With r²SCAN, we obtain for CaMgPd (space group Pnma) an atomic volume of 22.4 Å^3/atom.

With r²SCAN+rVV10, we obtain for KLiTe2 (space group C2) an atomic volume of 31.3 Å^3/atom.

With r²SCAN, we obtain for orthorhombic Ru3Al2Si4 (space group Cmcm) an atomic volume of 14.0 Å^3/atom.

Calculations on L12 Co3Pt with r²SCAN yield an atomic volume of 12.2 Å^3/atom.